First-principles data

In3NiPd (11-20) (P-3m1), 8.9 Å thick by LDA => computed electronic band gap 0.00 eV
YFe2O4 (C2/m), neutral Fe interstitial, 28-atom cell, from the pure elements by HSE (remark: doubtful: it includes the strain energy of another functional's geometry) => E_form 1.92 eV
RuBaSbO6 (P312), neutral Ru_i defect, periodic cell with 27 atoms by HSE (remark: doubtful) => computed max. energy gap near EF 0.835 eV
alpha-NiMoO4 (C2/m), As substituting for Ni (site 2 of 2), 1 in 4 by r²SCAN => total spin moment ms of the cell 5 Bohr magnetons, maximum local spin moment 1.652 Bohr magnetons